Rh(acac)(cod) adsorbed on Rh(211) precovered with 4.5 Si per nm², 1.78 nm² cell, acac: acetylacetonate, cod: 1,5-cyclooctadiene | rev-vdW-DF2 | Bader net charge Q_ads: -1.20 e | Δφ on adsorption: -1.17 eV | largest harmonic frequency of the adsorbed species: 3013 1/cm
second transition state in the aqueous cleavage of the Si-C bond of SiF3-CH2F (a cluster model of a low-k film, as made or after a plasma) by HF, 3 further explicit waters, etchant at 1 mol/L, associative path; at this point: Si-C breaks and H transfer | ωB97M-V/SMD//B3LYP-D4 | Si-C WBO (bond to leaving group): 0.34 | intrinsic atomic orbital (IAO) charge on the Si center: 1.97 e | intrinsic atomic orbital (IAO) charge of the departing carbon: -0.41 e
amorphous Ga2O3, H atom (neighbours Ga at 1.60 Å (which has 3 O); nearest O at 2.56 and 2.64 Å) at an O vacancy holding two H (charge +2; as one H on metal and a hydroxyl; the missing O was bonded to 3 Ga; nearest metals Ga at 1.9 Å, Ga at 2.3 Å, Ga at 2.5 Å, Ga at 2.7 Å and Ga at 2.9 Å) | r²SCAN (remark: such values missed their lab check, which had only other elements; a learned potential made the glass) | nuclear quadrupole coupling constant C_Q of ²H: 0.065 MHz | electric-field-gradient (EFG) asymmetry η: 0.04
amorphous Ga-Zn-O with Ga:Zn = 1:1, Zn atom (bonded to 5 O; 3.97 Å from the defect) at interstitial H (charge +1; as a hydroxyl; nearest metals Ga at 2.4 Å, Zn at 2.6 Å, Zn at 2.6 Å, Ga at 2.6 Å and Zn at 2.7 Å) | LAK on r2SCAN geometries (remark: such values missed their lab check; a learned potential made the glass) | C_Q(⁶⁷Zn): 20.5 MHz
amorphous Ga-Zn-O with Ga:Zn = 1:2, Ga atom (bonded to 5 O; 2.62 Å from the defect) at interstitial H (charge +1; as a hydroxyl; nearest metals Zn at 2.3 Å, Zn at 2.5 Å, Ga at 2.6 Å, Zn at 2.8 Å and Ga at 2.9 Å) | r²SCAN (remark: not checked against measurements; a learned potential made the glass; includes a lasting rearrangement of the glass; without the cell's charged background, about 0.2 eV higher per unit of positive charge; with the core hole its sign may differ) | ΔE_B(Ga 1s, initial state) with respect to the pristine-film Ga average: -0.35 eV | initial-state ΔBE(Ga 1s) vs. the same atom without the defect: 0.00 eV
glassy As₂Se₃, one Ar atom, at the bottleneck of one simulation cell, centered 1.71 Å from the nearest atom of the unperturbed glass, shortest guest–host contact Ar···As 3.07 Å | r2SCAN+rVV10 (remark: a learned potential made the glass; a lower path may be missing; the top is approximate, as no saddle converged) | jump length across the barrier: 4.9 Å | maximum host-atom displacement between the endpoints of the migration step: 2.4 Å | energy barrier for that single jump from its higher-energy side at coarser settings: 0.10 eV | single-hop migration barrier from the deeper site (coarser settings): 1.09 eV
α-cristobalite SiO₂(101) at a coverage of 4.9 NH₂ nm⁻², band of the rock of NH2 bonded to Si (mixed with the motion of the slab's own bonds; Si-N stretch of NH2 bonded to Si; 4 modes per cell) at the reacting site after the step N-H* + HfCl4 → N-HfCl3* + HCl, 1.6 nm² supercell | r2SCAN+rVV10 (remark: such values missed their lab check in r2SCAN+rVV10; one of several forms of this termination; the product may have lower forms) | intensity-weighted ⟨ν̃_harm⟩: 899 1/cm
BH₂* on Ir(211) at an acac precoverage of 1.6 nm⁻², 1.82 nm² cell, acac: acetylacetonate | optB88-vdW//rev-vdW-DF2 (remark: the same calculation in rev-vdW-DF2 missed its lab check on clean surfaces; the layer rearranges into a lower form than its reference; an adsorbed state may be short-lived; the search may have missed a lower arrangement of the layer) | formation energy referenced to gas-phase BH₃ and H₂: -2.15 eV
gas-phase formation of RhCl₂F₄ and HF from RhClF₅ and HCl by protonolysis | ωB97X-D3(BJ) (remark: a species has a lower, rearranged form) | ΔS of reaction at 1 bar and 298 K: -4.5 J/(mol K) | zero-point vibrational energy contribution to the heat of reaction: 5.3 kJ/mol
alpha-Al2O3 (R-3c), Ge on Al's site next to Ge on Al's site, charge +1, spin 1/2, about C3 symmetry, nucleus: Ge with 6 O at 1.87 to 1.94 Å, part of the defect, 2.84 Å from the atom with the most spin | HSE (remark: this charge is never the stable one) | C_Q(⁷³Ge): -7.13 MHz | EFG asymmetry (V_xx − V_yy)/V_zz: 0.00 | ∫(ρ↑ − ρ↓) dV over the atom's Voronoi cell: -0.001 electrons | spin-up minus spin-down p occupation in the atom's PAW sphere: -0.001 electrons | d-projected spin magnetization within the atom's PAW sphere: -0.001 electrons
SiH₂CH₃* on Si-terminated PtSi(011) (b < a < c) at a preadsorbed Pt coverage of 17.7 nm⁻², 1.58 nm² surface supercell | rev-vdW-DF2 (remark: this method missed its lab check on clean surfaces; an adsorbed state may be short-lived) | formation energy (gas-phase references: CH₄, SiH₄, H₂): -0.91 eV | change in adsorption energy relative to the clean surface (positive = weaker binding): -0.13 eV
Pt (Fm-3m), open step along [11-2] on the (111) surface, unreconstructed, one layer high, from the vicinal (465) surface with terraces 13.8 Å wide, mean over the Pt atoms with 9 neighbours within 3.32 Å | GGA-PBEsol | outward displacement from the bulk position normal to the vicinal surface: -0.01 Å | average bond length change relative to bulk: -0.6 % | mean energy of the filled d states (E_F set to zero): -2.78 eV
AlN(101̄0) with all outermost Al and N atoms singly capped by F and H respectively, etch step *Al + *NH2 + HF(g) → *Al-F + NH3(g) (HF turning NH2 into NH3; once the site has reacted with 1 HF), 0.93 nm² supercell | r2SCAN+rVV10 | Al-F distance in the product between the atoms that were meant to bond: 2.68 Å
HfZrO4 (Pc), F on O's site next to W on Hf's site, polar orthorhombic phase, Hf and Zr in alternate (001) planes, charge -1, spin 1, on the O site with 2 Hf and 1 Zr at a mean 2.11 Å, about C1 symmetry, nucleus: Hf with 7 O at 2.06 to 2.21 Å, 3.18 Å from the atom with the most spin | DD-PBE0 on HSE06 geometries (remark: hardly checked against measurements for such a metal; the isotropic part lacks core polarization) | ¹⁷⁷Hf Fermi contact hyperfine interaction: 2.20 MHz | ¹⁷⁷Hf anisotropic hyperfine parameter b (A∥ = a + 2b): 0.56 MHz
zinc-blende silicon carbide, Cu_Si defect, 3C polytype, charge -1, spin 1, about C3v symmetry, nucleus: Si with 4 C at 1.86 to 1.90 Å, 3.06 Å from the atom with the most spin, mean of 6 alike | PBEsol on HSE06 geometries (remark: the isotropic part lacks core polarization) | Fermi-contact hyperfine coupling a for silicon-29: 2.36 MHz | anisotropic HF interaction constant b for ²⁹Si (defined by A∥ = a + 2b): -0.61 MHz
amorphous In-Ga-O with In:Ga = 2:1, 48 In atoms, non-defective cell, melt-quench realization 5 | r²SCAN (remark: such values missed their lab check, which had only other elements; a learned potential made the glass) | site-averaged absolute value of C_Q for ¹¹⁵In (all In sites): 192 MHz | mean absolute ¹¹⁵In C_Q of the 15 InO5 sites: 183 MHz | mean absolute ¹¹⁵In C_Q of the 29 InO6 sites: 195 MHz | mean absolute ¹¹⁵In C_Q of the 3 InO7 sites: 155 MHz
cyclo-CH₂CH₂CH₂CH₂CH₂/RuAl(110) (Al/Ru termination) | rev-vdW-DF2 (remark: this method missed its lab check on binding energies) | G_ads (harmonic), 10 Pa, 200 °C: 0.46 eV | G_ads (harmonic), 10 Pa, 300 °C: 0.71 eV | G_ads (harmonic), 10 Pa, 400 °C: 0.95 eV
amorphous In-Zn oxide (In:Zn = 1:3), O atom (bonded to 5 Zn; 2.94 Å from the defect) at interstitial H (charge -1; as H on metal; nearest metals Zn at 1.6 Å, In at 1.9 Å, Zn at 2.7 Å, Zn at 3.0 Å and Zn at 3.1 Å) | HSE06 on r2SCAN geometries (remark: such values missed their lab check; a learned potential made the glass; usually not the lowest form at this charge) | C_Q(¹⁷O): 2.48 MHz
PtAl2 (Fm-3m), dissolved Ge, rich limits set by the pure elements or spontaneous vacancies, ignoring other compounds | optB86b-vdW on r2SCAN geometries (remark: the same calculation in r2SCAN missed its lab check) | equilibrium activation energy for diffusion by the Al vacancy mechanism, relative to its most stable site (Pt-rich limit): 1.96 eV | equilibrium E_a for Al-vacancy-assisted diffusion from the ground-state site, Al-rich: 4.74 eV
β-phase Si₃N₄ (0001) surface with areal densities of 6.0 NH₂/nm² and 6.0 NH/nm², band of the N-H stretch of hydrogen-bonded NH2 bonded to Hf and Si (one mode per cell) at the reacting site before the step N-HfCl3* + N2H4 → N-HfCl2(NHNH2)* + HCl (earlier: HfCl4 binds at N-H and loses Cl as HCl), 1.5 nm² supercell | rev-vdW-DF2 (remark: not checked against measurements) | IR intensity per cell with the field normal to the surface: 29 km/mol
*CH₃OH → *CH₂OH + *H on CO*-precovered Ru(101̄5), 8.9 CO* nm⁻², 1.35 nm² surface supercell | harmonic transition-state theory on RPBE//rev-vdW-DF2 (remark: the barrier may be too high, as the path starts above the reactants' lowest state; the layer rearranges into a higher form than its reference, and a lower one may exist; the search may have missed a lower arrangement of the layer; any barrier to entering the layer is left out) | decadic logarithm of the reactive sticking coefficient at 300 °C in the absence of blocking by the layer: -14.9
melt-quenched amorphous InGaZnO₄ (quench rate 3 K/ps), O atom (bonded to 2 Ga and 2 Zn; 3.17 Å from the defect) at an O vacancy with one H 2.2 Å away (charge -1; as H on metal; the missing O was bonded to 2 Ga and 1 Zn; the metals nearest to the vacant site are Ga at 1.6 Å, Ga at 1.6 Å, Zn at 2.1 Å, Ga at 3.2 Å and Zn at 3.4 Å) | r²SCAN (remark: not checked against measurements; a learned potential made the glass; metals trap two of the electrons, and in HSE06 such forms are almost never as stable as charge +1; without the cell's charged background, about 0.2 eV higher per unit of positive charge; with the core hole its sign may differ) | ΔE_B(O 1s, initial state) with respect to the pristine-film O average: 0.67 eV | initial-state ΔBE(O 1s) vs. the same atom without the defect: -0.26 eV
cubic yttrium oxide (Ia3̄), Ge_Y–Ge_Y, charge +1, spin 1/2, on the Y site with 6 O at a mean 2.28 Å and the Y site with 6 O at a mean 2.28 Å, about C1 symmetry, nucleus: Ge with 4 O at 1.77 to 1.81 Å, part of the defect, 3.89 Å from the atom with the most spin | PBEsol on HSE06 geometries (remark: this charge is never the stable one) | C_Q(⁷³Ge): 25.6 MHz | ∫(ρ↑ − ρ↓) dV over the atom's Voronoi cell: 0.001 electrons
shorted capacitor of polar (Pca21) Hf0.5Zr0.5O2 (001) on Ti-ended TiN(111) and under Mo(110), 8 cation planes thick, ordered alloy, rock-salt TiN and bcc Mo strained to fit the film, abrupt single-domain model, polarization counted from cubic fluorite, polarized toward the top interface, at the interface that the polarization points away from | r2SCAN+rVV10 (remark: not checked against measurements) | d(outermost film cations–first electrode plane): 2.79 Å | buckling of the interfacial electrode plane: 0.16 Å | area-normalized Bader charge of the adjacent half-electrode: 6.18 e/nm² | Bader atomic charge averaged over the film's outermost O atoms: -1.40 e | maximum O–cation rumpling at the film's termination (positive for O outward): 1.69 Å